{"formula": "monoclinic ZrO2", "sg": "P21/c", "case": "Al on Zr's site next to Cl on O's site, charge +1, spin 1/2, on the O site with 3 Zr at a mean 2.09 Å, about C1 symmetry, nucleus: Cl with 1 Al at 2.31 Å, 2 Zr at 2.52 to 2.55 Å and 1 O at 2.63 Å, part of the defect, 2.63 Å from the atom with the most spin", "xc": "DD-PBE0 on HSE06 geometries", "remark": "this charge is never the stable one; the isotropic part lacks core polarization", "isotropic ³⁵Cl hyperfine coupling a [MHz]": 10.6, "axial ³⁵Cl hyperfine coupling b (A∥ = a + 2b) [MHz]": 11.6}